{"compound": "NiAgS4", "space_group": "P2/c", "method": "r2SCAN meta-GGA", "unit cell dimension a [Å]": 7.719, "b [Å]": 3.982, "unit-cell parameter c [Å]": 8.428}
{"compound": "Fe2Pd8Al", "space_group": "C2/m", "system": "(100) surface, 13.2 Å film", "method": "HSE06 hybrid DFT", "calculated bandgap [eV]": 0.00}
{"compound": "A15 V3Pd", "space_group": "Pm-3n", "method": "HSEsol", "DOS near E_F (about ±0.4 eV) [states/eV per atom]": 0.894}
{"compound": "AgIn3Sn2S8", "space_group": "R3m", "system": "tellurium atom occupying a sulfur lattice site (next to 1 Ag, 2 In and 1 Sn), 1 in 16", "method": "r2SCAN meta-GGA", "substitution energy [eV]": 0.76}
{"compound": "NiPS", "space_group": "P21/c", "system": "(010) slab, 8.2 Å film", "method": "r2SCAN meta-GGA", "calculated bandgap [eV]": 0.00}
{"compound": "Ge2Si2C", "space_group": "Imm2", "method": "SevenNet-l3i5 (machine-learned potential)", "remark": "doubtful: it relaxed to a cell whose proportions differ from the given one's by over 8%", "softest optical mode frequency at q = 0 (negative if unstable) [cm⁻¹]": 66.89}
{"compound": "CaAlSiN3", "space_group": "P21", "system": "(100) surface, 4.9 Å film", "method": "r2SCAN+D3(BJ)", "surface energy γ [J m-2]": 1.79}
{"compound": "MgZr3Ti2", "space_group": "P4/mmm", "system": "(110) slab, 6.4 Å film", "method": "r2SCAN+SOC", "E_vac − E_F [eV]": 3.67}
{"compound": "SnGe9", "space_group": "I-4m2", "system": "neutral Ge vacancy (site 1 of 5), 30-atom cell, Ge-rich", "method": "PET-OMat-S (machine-learned potential)", "formation energy E_f [eV]": 2.36}
{"compound": "Ta2W5MoN8", "space_group": "P1", "system": "neutral nitrogen vacancy defect (site 3 of 8), 32-atom cell", "method": "r2SCAN meta-GGA", "avg. 1NN radial relaxation around the defect (+ outward, − inward) [Å]": -0.037, "displacement d_max of the most displaced host atom [Å]": 0.086}
{"compound": "Y2Rh2Zn", "space_group": "Immm", "system": "(010) slab, 8.7 Å film", "method": "r2SCAN meta-GGA", "calculated bandgap [eV]": 0.00}
{"compound": "Ca2PtNiN", "space_group": "P4/mmm", "system": "neutral Ni vacancy, 30-atom cell, from the pure elements", "method": "r2SCAN+rVV10", "remark": "doubtful", "formation energy E_f [eV]": 1.65}
{"compound": "spinel ZnGa2O4", "space_group": "Fd-3m", "system": "rhenium atom occupying a zinc lattice site, 1 in 4", "method": "r2SCAN+rVV10", "substitution energy [eV]": 7.37}
{"compound": "SrVSi2O7", "space_group": "Cmcm", "system": "S substituting for O (site 4 of 4), 1 in 28", "method": "GGA-PBEsol", "total spin moment per cell [μB]": 4, "highest spin moment of any atom [μB]": 0.733}
{"compound": "Mg3LaAl8", "space_group": "P3m1", "method": "GGA-PBEsol", "bulk modulus K [GPa]": 65}
{"compound": "Pb6S2SeTe3", "space_group": "C2/m", "system": "(010) slab, 13.2 Å film", "method": "vdW-DF2", "remark": "doubtful: it includes the strain energy of another functional's geometry", "surface energy γ [J m-2]": 0.30}
{"compound": "Y2InAlN4", "space_group": "Pm", "system": "Pb substituting for Al, 1 in 4", "method": "r2SCAN meta-GGA", "total spin moment per cell [μB]": 0.926, "highest spin moment of any atom [μB]": 0.235}
{"compound": "Fr2ScInBr6", "space_group": "Fm-3m", "system": "lead atom occupying an indium lattice site, 1 in 4", "method": "TM", "calculated maximum bandgap in the neighbourhood of the Fermi energy [eV]": 2.085, "calculated electronic gap between occupied and empty levels [eV]": 0.000}
{"compound": "RbMnO4", "space_group": "Pnma", "system": "(001) slab, 11.4 Å film", "method": "HSE06 hybrid DFT", "ionization potential [eV]": 8.45}
{"compound": "Pt", "system": "(311) slab, 4.7 Å film", "method": "r2SCAN+SOC", "DOS near E_F (about ±0.2 eV) [states/eV per atom]": 1.317}
{"compound": "Pd2InSb", "space_group": "P-6m2", "system": "Si substituting for Sb, 1 in 8", "method": "rMS-RPBEl", "DOS near E_F (about ±0.4 eV) [states/eV per atom]": 0.456}
{"compound": "VPt4Pd2", "space_group": "C2/m", "method": "PET-MAD-S 1.6 (machine-learned potential)", "volume per atom [Å³/atom]": 14.9}
{"compound": "RuIn2", "space_group": "P4/mmm", "system": "cadmium atom occupying an indium lattice site, 1 in 16", "method": "r2SCAN+SOC", "DOS near E_F (about ±0.4 eV) [states/eV per atom]": 0.453}
{"compound": "Au7CuAl2", "space_group": "I4/mmm", "system": "(100) slab, 8.3 Å film", "method": "r2SCAN meta-GGA", "remark": "doubtful", "DOS near E_F (about ±0.2 eV) [states/eV per atom]": 0.369}